First-principles data

monoclinic HfO2 (space group P2_1/c), Ru at an interstitial site, charge +1, spin 1/2, about Ci symmetry, nucleus: Hf with 7 O at 2.04 to 2.24 Å, 7.03 Å from the atom with the most spin, mean of 2 alike; r2SCAN on HSE06 geometries (remark: hardly checked against measurements for such a metal; the isotropic part lacks core polarization); isotropic component of the ¹⁷⁷Hf hyperfine tensor 1.74 MHz; ¹⁷⁷Hf anisotropic hyperfine parameter b (A∥ = a + 2b) 0.07 MHz